Q: What does ωB97M-V/SMD//B3LYP-D4 give for the aqueous cleavage of the Si-N bond of Si(NH2)3-NH2 (a cluster model of silicon nitride) by HCl (3 further explicit waters, etchant at 1 mol/L, its parts already together, direct path with no adduct) (remark: this method missed its lab check; another of the molecules may react from a side branch more easily; a lower path may exist; ωB97M-V's Si-N barriers are far below those from measured etch rates)?
A: The continuum solvation contribution to the Gibbs energy of activation at 25 °C is 15.6 kJ/mol, the thermal enthalpy term in the activation free energy at 25 °C is 0.9 kJ/mol and the entropic component of the activation free energy (−TΔS, 25 °C) is -1.7 kJ/mol.